hexagonal BaHSeI (P6<sub>3</sub>mc), using the BaHSI cell parameters / DD-PBE0 / computed bandgap energy 5.10 eV
tetragonal Zn<sub>2</sub>BeNiS<sub>4</sub> (I-42m) / optB86b-vdW / net magnetic moment μ 0.25 μB/atom
tetragonal Pd<sub>8</sub>MoV (P4/m) / HSEsol / volume per atom 14.1 Å³ per atom
triclinic Sn<sub>6</sub>CuPd (P-1) / SOGGA (remark: doubtful: it includes the strain energy of another functional's geometry) / E<sub>form</sub> -0.14 eV/atom
RuSi (Pmmn) / MACE-MPA-0 (machine-learned potential) (remark: doubtful: it relaxed to a cell whose proportions differ from the given one's by over 8%) / volume per atom 13.3 Å³ per atom
orthorhombic W<sub>2</sub>B<sub>3</sub> (Imm2), biaxial ε<sub>∥</sub> = -0.5%, (100) plane / r²SCAN / unit-cell parameter a 3.045 Å / cell parameter along the b axis 3.069 Å / lattice constant c 10.33 Å / mass per unit volume 13.77 g/cm3 / average distance from each atom to its closest neighbor 1.981 Å / minimum first-shell distance around W 2.249 Å
MoIr3 (P63/mmc), +1.5% uniaxial strain along [1-100] / PET-OMAD-S (machine-learned potential) / energy relative to the unstrained structure 4.689 meV per atom / σ<sub>uniaxial</sub> (tensile > 0) 6.781 GPa
rhombohedral CrMg<sub>3</sub>O<sub>6</sub> (R3) / RPA@r²SCAN / E<sub>form</sub> -2.38 eV/atom
hexagonal Mn<sub>5</sub>Si<sub>3</sub> (P6<sub>3</sub>/mcm), biaxial ε<sub>∥</sub> = +1%, (0001) plane / rev-vdW-DF2 (remark: doubtful: the average over energy may be far from the value at the Fermi level itself, and can even change the other way) / near-Fermi-level density of states (DOS, window half-width ≈ 0.4 eV) 1.159 states/eV per atom
orthorhombic PbGaLaCa (Amm2) / HSE / volume per atom 30.3 Å³ per atom
hexagonal SnNi<sub>7</sub> (P-6m2) / r²SCAN (remark: doubtful) / volume per atom 11.6 Å³ per atom
IrNi4 (Immm) / r²SCAN / volume per atom 11.5 Å³ per atom